First-principles data

In$_4$PAs$_3$ (space group Cmm2, no. 35) by PBE (remark: without LO-TO splitting) => highest Γ-point phonon frequency 294 1/cm
Li$_2$TaPO$_6$ (space group R$\bar{3}$, no. 148) by PBE (remark: without LO-TO splitting) => highest Γ-point phonon frequency 901 1/cm
Ge$_2$CO$_6$ (space group C222, no. 21) by MACE-MPA-0 (machine-learned potential) (remark: without LO-TO splitting) => highest Γ-point phonon frequency 1066 1/cm
IrPt (space group R$\bar{3}$m, no. 166), ε$_{biax}$ = +3% in the (10$\bar{1}$0) plane, all other strains zero by MACE-MPA-0 (machine-learned potential) (remark: without LO-TO splitting) => highest Γ-point phonon frequency 139 1/cm
HfTiC2 (space group P-6m2) by PBEsol (remark: without LO-TO splitting) => highest Γ-point phonon frequency 690 1/cm
ScYBiAlO6 (space group R3) by SevenNet-l3i5 (machine-learned potential) (remark: without LO-TO splitting) => highest Γ-point phonon frequency 635 1/cm
PtRu3SiGe3 (space group Pm) by SevenNet-l3i5 (machine-learned potential) (remark: without LO-TO splitting) => highest Γ-point phonon frequency 351 1/cm
WO3 (space group P4/nmm), +1.6% biaxial strain in the (001) plane by LDA (remark: without LO-TO splitting) => highest Γ-point phonon frequency 999 1/cm